Computed values

We ran mTASK on Sb$_\text{Ge}$ in Cd$_{2}$GeAs$_{4}$ (space group Pnma, No. 62) (site fraction 1/4) and found that its calculated widest gap near the Fermi level is 0.330 eV and its calculated gap between filled and empty levels is 0.000 eV.
When the (001) surface of BeTl2GeTe4 (space group I-42m) (6.5 Å film) is calculated with hybrid DFT (HSE06), the calculated smallest direct gap is 0.889 eV.
We ran DFT-PBEsol on neutral Zn$_\text{Au}$ in Y$_{2}$AuZn (space group Fm$\bar{3}$m, No. 225) (relative to the pure elements, supercell of 32 atoms) and found that its defect formation energy is 1.0 eV.
We ran hybrid DFT (HSE06) on a (1 0 0) slab of Ba$_{2}$MgF$_{6}$ (space group I4/mmm, No. 139) (6.0 Å slab) and found that its electron affinity is 1.3 eV.
We ran hybrid DFT (HSE06) on a (0 0 1) slab of InSnI$_{3}$ (space group C2/m, No. 12) (11.6 Å slab) and found that its calculated band gap is 2.3 eV.
We ran r²SCAN+rVV10 on CoI$_{3}$ (space group C2/m, No. 12) and found that its mean spacing of the layers is 6.476 Å.
When the (100) surface of WRu4Al3 (space group I4/mmm) (4.2 Å film) is calculated with DFT (r2SCAN), the work function is 4.8 eV.
We ran PET-MAD-S 1.6 (machine-learned potential) on the (100) surface of BaZn3Ga (space group I4mm) (4.5 Å film) and found that its surface energy is 0.8 J/m².
When neutral V$_\text{Pd}$ in CaPd$_{2}$Ga$_{3}$ (space group P6/mmm, No. 191) (36-atom host supercell) is calculated with r²SCAN+D3(BJ)-ATM, the density of states within about 0.4 eV of the Fermi level is 0.406 states/eV per atom.
When MgHfPt$_{14}$ (space group P4/mmm, No. 123) is calculated with DFT (r2SCAN), the density of states within about 0.4 eV of the Fermi level is 1.014 states/eV per atom.
We ran hybrid DFT (HSE06) on a neutral Te vacancy (next to 2 Mg, 3 Pb and 1 Sn) in MgPb3Sn2Te6 (space group P-1) (36-atom cell) and found that its calculated widest gap near the Fermi level is 0.948 eV and its calculated gap between filled and empty levels is 0.948 eV.
When an atomically thin sheet of RhTeCl (space group C2/m, No. 12) (2 ML) is calculated with r²SCAN+rVV10, the electron affinity is 4.5 eV.